{"formula": "delta-TiCu", "sg": "P4/mmm", "xc": "r2SCAN", "density of states N(E) averaged over approximately E_F ± 0.4 eV [states/eV per atom]": 1.170, "elastic tensor component C11 [GPa]": 110.7, "elastic tensor component C12 [GPa]": 148.9, "elastic tensor component C13 [GPa]": 133.8, "elastic tensor component C33 [GPa]": 184.3, "elastic tensor component C44 [GPa]": 82.76}
{"formula": "Zr8C4O", "sg": "P-4m2", "case": "B incorporated on the C sublattice (site 3 of 3), 1 in 8", "xc": "TM", "density of states N(E) averaged over approximately E_F ± 0.4 eV [states/eV per atom]": 0.536}
{"formula": "V3Cr3Mn2", "sg": "Pmmm", "case": "neutral V vacancy (site 3 of 3), 32-atom cell", "xc": "rev-vdW-DF2", "density of states N(E) averaged over approximately E_F ± 0.4 eV [states/eV per atom]": 0.784}
{"formula": "Ca3Cu2Zn2Sb4", "sg": "P-3m1", "xc": "r2SCAN", "density of states N(E) averaged over approximately E_F ± 0.4 eV [states/eV per atom]": 0.068}
{"formula": "HfTi5N6", "sg": "P4/mmm", "case": "neutral N monovacancy (site 3 of 4), 48-atom cell", "xc": "HSE06", "density of states N(E) averaged over approximately E_F ± 0.4 eV [states/eV per atom]": 0.337}
{"formula": "Ta6Ga5", "sg": "P6_3/mmc", "case": "neutral native Ga interstitial, 44-atom cell", "xc": "r²SCAN+D3(BJ)", "density of states N(E) averaged over approximately E_F ± 0.4 eV [states/eV per atom]": 0.338}
{"formula": "B2 ScPd", "case": "Cd incorporated on the Pd sublattice, 1 in 16", "xc": "r2SCAN", "density of states N(E) averaged over approximately E_F ± 0.4 eV [states/eV per atom]": 0.653}
{"formula": "Co3Ni3Si4", "sg": "Pmm2", "xc": "GAM", "density of states N(E) averaged over approximately E_F ± 0.4 eV [states/eV per atom]": 0.711, "spin polarization near E_F [%]": -27.97, "largest atomic spin magnetic moment [Bohr magnetons]": 1.235}
{"formula": "ε-Fe5Al8", "case": "Co incorporated on the Al sublattice (11-fold site), 1 in 16", "xc": "HSEsol", "density of states N(E) averaged over approximately E_F ± 0.4 eV [states/eV per atom]": 0.292, "spin polarization near E_F [%]": -26.74, "cell spin magnetic moment [Bohr magnetons]": 21.79, "largest atomic spin magnetic moment [Bohr magnetons]": 2.829}
{"formula": "Rh2Ni2Cu3", "sg": "C2/m", "xc": "PBEsol", "density of states N(E) averaged over approximately E_F ± 0.4 eV [states/eV per atom]": 1.036, "spin polarization near E_F [%]": -31.11, "largest atomic spin magnetic moment [Bohr magnetons]": 0.741}
{"formula": "VMo2S4", "sg": "P-1", "xc": "PBEsol", "density of states N(E) averaged over approximately E_F ± 0.4 eV [states/eV per atom]": 0.534, "largest atomic spin magnetic moment [Bohr magnetons]": 1.368}
{"formula": "Au5Sn", "sg": "R32", "case": "Pb incorporated on the Au sublattice (next to 9 Au and 3 Sn), 1 in 20", "xc": "r2SCAN", "remark": "doubtful", "density of states N(E) averaged over approximately E_F ± 0.4 eV [states/eV per atom]": 0.260}
{"formula": "CaMgAu2", "sg": "P4/mmm", "case": "neutral Mg-on-Ca antisite, 32-atom cell", "xc": "HSEsol", "density of states N(E) averaged over approximately E_F ± 0.4 eV [states/eV per atom]": 0.330}
{"formula": "La8AgGa2", "sg": "P-1", "xc": "LDA", "density of states N(E) averaged over approximately E_F ± 0.4 eV [states/eV per atom]": 1.052}
{"formula": "BaAuAl6", "sg": "P4/mmm", "case": "neutral Al monovacancy (5-fold site), 32-atom cell", "xc": "HSE06", "density of states N(E) averaged over approximately E_F ± 0.4 eV [states/eV per atom]": 0.240}
{"formula": "Pd2AgZn", "sg": "Fm-3m", "case": "neutral Pd-on-Ag antisite defect, 32-atom cell", "xc": "HISS", "density of states N(E) averaged over approximately E_F ± 0.4 eV [states/eV per atom]": 0.165}
{"formula": "Ni2HfGe2", "sg": "I4/mmm", "xc": "r2SCAN", "density of states N(E) averaged over approximately E_F ± 0.4 eV [states/eV per atom]": 0.575}
{"formula": "Ba2Pd4AuSn3", "sg": "C222", "case": "Ga incorporated on the Sn sublattice (5-fold site), 1 in 9", "xc": "r2SCAN", "density of states N(E) averaged over approximately E_F ± 0.4 eV [states/eV per atom]": 0.503}
{"formula": "ZrIr2", "sg": "I4_1/amd", "case": "Ta incorporated on the Zr sublattice, 1 in 8", "xc": "HISS", "density of states N(E) averaged over approximately E_F ± 0.4 eV [states/eV per atom]": 0.376}
{"formula": "Ca2LaYIr2Zn2", "sg": "C2", "xc": "optB88-vdW", "density of states N(E) averaged over approximately E_F ± 0.4 eV [states/eV per atom]": 0.639}
{"formula": "Sc3AlO", "sg": "Pm-3m", "xc": "sX-LDA", "density of states N(E) averaged over approximately E_F ± 0.4 eV [states/eV per atom]": 0.619}
{"formula": "Mg8LaZn4", "sg": "I4/mmm", "case": "In incorporated on the Zn sublattice (site 1 of 2), 1 in 16", "xc": "OFR2", "remark": "doubtful", "density of states N(E) averaged over approximately E_F ± 0.4 eV [states/eV per atom]": 0.326}
{"formula": "Ti9VSi6", "sg": "P312", "case": "neutral Ti monovacancy (site 1 of 4), 32-atom cell", "xc": "PBEsol", "density of states N(E) averaged over approximately E_F ± 0.4 eV [states/eV per atom]": 0.735, "spin polarization near E_F [%]": -0.38, "cell spin magnetic moment [Bohr magnetons]": 0.316, "largest atomic spin magnetic moment [Bohr magnetons]": 0.136}
{"formula": "Sn2GeTe3Se", "sg": "Cm", "xc": "HISS+SOC", "density of states N(E) averaged over approximately E_F ± 0.4 eV [states/eV per atom]": 0.295, "enthalpy of mixing ΔH_mix from the C2/m end members Sn2GeTe4 and Sn2GeSe4 [meV/atom]": -4.631}